Computed values

L12-ordered CuAu3, Ge replacing Au, 1 in 24 / r2SCAN meta-GGA / density of states within about 0.4 eV of the Fermi level: 0.300 states/eV per atom
ZnRh2Sr3 (space group R-3c, No. 167), La replacing Sr, 1 in 12 / r2SCAN meta-GGA / density of states within about 0.4 eV of the Fermi level: 0.442 states/eV per atom
Ti2RhPtGa2 (space group P-6m2), Nb substituting for Ti, 25% Nb / LAK / density of states within about 0.4 eV of the Fermi level: 0.532 states/eV per atom
AlIn2N3 (space group I-4m2, No. 119), (100) surface plane, 8.4 Å film / HSE12 / calculated band gap: 1.88 eV
Au4VSc (space group P4/mmm, No. 123) / r2SCAN meta-GGA / density of states within about 0.4 eV of the Fermi level: 0.460 states/eV per atom / spin polarisation near the Fermi level: 30.52 % / largest spin moment on one atom: 2.128 μB
Cu4Ni4Rh (space group I4/mmm, No. 139), (001) surface plane, 7.0 Å film / WC (remark: doubtful) / spin polarisation near the Fermi level: -31.58 %
ordered Sn0.375Ge0.625 (space group Pmm2, No. 25), Al replacing Sn (site 1 of 3), 1 in 12 / r2SCAN+D3(BJ) / density of states within about 0.4 eV of the Fermi level: 0.135 states/eV per atom
AlGa2ScN4 (space group P-4m2, No. 115), neutral vacant Sc site, 32-atom cell, from the pure elements / r2SCAN meta-GGA / formation energy: 9.40 eV
MoSr3O6 (space group R-3, No. 148), K replacing Sr, 1 in 12 / r2SCAN meta-GGA (remark: doubtful: the cell isn't fully relaxed) / substitution energy: 4.54 eV
orthorhombic CaTiO3 (space group Pnma), Mg substituting for Ca, 1 in 8 / HSE06 hybrid DFT (remark: doubtful: it includes the strain energy of another functional's geometry) / substitution energy: 1.76 eV
Ni6Rh6Ir2WMo (space group I-42m, No. 121) / r2SCAN+rVV10 / density of states within about 0.4 eV of the Fermi level: 1.051 states/eV per atom / spin polarisation near the Fermi level: -20.27 % / largest spin moment on one atom: 0.720 μB / energy of mixing from MoIrRh3Ni3 and WIrRh3Ni3 in the P-4m2 structure: -9.035 meV/atom
Cd2Th (space group P6/mmm, No. 191), (11-20) surface plane, 5.0 Å film / HISS (remark: doubtful) / density of states within about 0.2 eV of the Fermi level: 0.889 states/eV per atom
chalcopyrite MgGeP2, Ga replacing Ge, 1 in 10 / r2SCAN meta-GGA / calculated widest gap near the Fermi level: 1.741 eV / calculated gap between filled and empty levels: 0.000 eV [observed: undoped MgGeP2 (sphalerite, F-43m): band gap 2.0 eV]
BaAs2 (space group Pc, No. 7), Pb replacing As (site 4 of 6), 1 in 24 / r2SCAN meta-GGA / substitution energy: 0.98 eV
Hf2ZrS4Se2 (space group P3m1), As substituting for Se (next to 3 Hf), 1 in 8 / PET-OMat-S (machine-learned potential) (remark: doubtful: it includes the strain energy of another functional's geometry) / substitution energy: 2.16 eV
Fe6ZnInN2 (space group Fm-3m), neutral In vacancy, 40-atom cell / DFT (PBEsol) / mean outward shift of the defect site's first shell of neighbours: -0.092 Å / largest shift of a host atom: 0.092 Å